DFT results

crystal; symmetry; theory; average electron effective mass [mₑ]
BaInCl₃; P2₁/m, No. 11; r2SCAN+rVV10; 1.90
RbTl₂USe₄; P2/m, No. 10; r2SCAN+rVV10; 7.50
Li₃Sc₂NpSe₆; C2/m, No. 12; r²SCAN; 0.65
Ba₂ScRuO₆; Fm3̄m, No. 225; r²SCAN; 0.79
ordered CuI₀.₅Cl₁.₅; Pm, No. 6; r2SCAN+rVV10; 9.70
Gd₂Ti₄O₁₁; C2/c, No. 15; r²SCAN; 9.30
Tl₃MoO₃F₃; R3, No. 146; r²SCAN; 3.10
K₃In(IO₃)₆; P1̄, No. 2; r²SCAN; 1.40
Se; P3₂21, No. 154; r2SCAN+rVV10; 0.48
Fr₂Rb₃AtO₆; C2/m, No. 12; r²SCAN; 0.60
C₈H₁₁Cl₂CuN₂; P1̄, No. 2; r2SCAN+rVV10; 8.10
MnZrS₃; P2₁/m, No. 11; r²SCAN; 0.87
Li2CaHgCl6; R3; r²SCAN; 1.10
Na₂Li₂NpO₄; C2/m, No. 12; r²SCAN; 5.60
K₃SbSe₃; P2₁3, No. 198; r2SCAN+rVV10; 4.00
KPuTe₄; P4/nbm, No. 125; r2SCAN+rVV10; 5.60
Cr₂(PO₄)Br; P2₁/c, No. 14; r2SCAN+U; 33.00
Li2LaNpTe4; P2/m; r2SCAN+rVV10; 0.46
FrKTl2Cl8; I-4; r2SCAN+rVV10; 0.83
V(SO₄)₂; C2/m, No. 12; r2SCAN+U+rVV10; 2.60
Ba₃La₂UAs₆; C2/m, No. 12; r2SCAN+rVV10; 21.00
C₇H₁₁ClN₂OS; C2, No. 5; r2SCAN+rVV10; 20.00
Mg₂VO₃(PO₄); Cm, No. 8; r²SCAN; 11.00
ordered Na₀.₅Li₁.₅Si₃; Pnma, No. 62; r²SCAN; 0.88